[rev-vdW-DF2] tetragonal Zr₂Pd₃Ag [P4mm]: electronic density of states near the Fermi level (within about 0.2 eV) = 0.372 states/eV per atom
[HSE06 hybrid DFT] BaSr3Ni4Si4 [I4mm], at 4 GPa: electronic density of states near the Fermi level (within about 0.4 eV) = 0.502 states/eV per atom
[HSE06 hybrid DFT] tetragonal Cu₄ZrS₄ [I4̄2m], (110)-plane biaxial strain: -1.6%: computed band gap E_g = 2.72 eV
[DFT (PBEsol)] rhombohedral MgPdO₃ [R3̄] (remark: doubtful): hole effective mass (harmonic mean over directions) = 2.975 m0
[DD-r2SCANH] Ag2PtF6 [R-3]: computed lowest direct band-gap energy E_dir = 6.236 eV
[r2SCAN meta-GGA] CdGa4Bi4Se [R3m]: E_form = -0.16 eV per atom
[HSE06 hybrid DFT] monoclinic Zn₅CdS₄Te₂ [Cm]: mass per unit volume = 4.839 g/cm3, ⟨d_NN⟩ = 2.416 Å, lattice parameter a = 6.985 Å, lattice constant b = 12.26 Å, cell length c = 6.985 Å, angle β between the conventional lattice vectors a and c = 109.2 °
[GFN1-xTB (tight binding)] Al4NP3 [Cm]: bulk modulus B = 72 GPa
[DFT (PBEsol)] tetragonal ZrSiO₄ [I4₁/amd], (110)-plane biaxial strain: +4.5%: min. optical phonon freq. at Γ (imag. as negative) = 152.6 1/cm, ε_∞ (isotropic average) = 4.309, orientationally averaged refractive index in the long-wavelength limit = 2.076; vs expt.: unstrained ZrSiO4 (zircon, I41/amd): electronic permittivity = 3.84 (above 10^12 Hz), refractive index = 1.923 (white light)
[r2SCAN+SOC] BaCdPb [P63/mmc]: average volume per atom = 35.5 Å3/atom
[r2SCAN meta-GGA] cubic Ag [Fm3̄m], uniaxial strain ε = -0.8% along [111]: ρ_0λ within the basal plane = 8.567 10⁻¹⁶ Ω m², ρλ along the c-axis = 8.447 10⁻¹⁶ Ω m², elastic strain energy = 0.308 meV atom⁻¹, uniaxial tensile stress (negative in compression) = -0.904 GPa
[r2SCAN+SOC] monoclinic HgCN₂ [P2₁/c], +3% equibiaxial strain in (010), other strain components zero: computed lowest direct band-gap energy E_dir = 2.437 eV